First-principles data

Calculations on a threefold-coordinated Ge atom bonded to three Si atoms near the interface of strain-relaxed Si$_{0.75}$Ge$_{0.25}$(001) with SiO$_2$ (0.5 Å into the Si0.75Ge0.25 from interface 2, total charge +1, reaction: Ge-H + H on an anion → bare Ge + H2) with HSE06 (remark: one path at one site in one model; may include a change elsewhere in the stack; this method missed its lab check) yield an E$_{TS}$ − E$_{IS}$ of 0.65 eV, an E$_{TS}$ − E$_{FS}$ of 0.28 eV and a total-energy change from initial to final state of 0.38 eV.